First-principles data

one Cu adatom on freestanding perfect 1H-WSe2 monolayer with the in-plane lattice expanded by 4% biaxially by r2SCAN+rVV10 (remark: this method missed its lab check) -> binding energy (at its deepest site, against the free atom, positive if bound) 1.58 eV, energy relative to the free atom (at the transition state for passing through) -0.60 eV, energy relative to bulk Cu (at its deepest site) 2.56 eV, energy relative to bulk Cu (at the transition state for passing through) 3.54 eV
one Fe atom on free-standing pristine graphene by rev-vdW-DF2 on r2SCAN+rVV10 geometries (remark: the same calculation in r2SCAN+rVV10 missed its lab check) -> binding energy (at its deepest site, against the free atom, positive if bound) 0.54 eV, energy relative to the free atom (at the transition state for passing through) 5.94 eV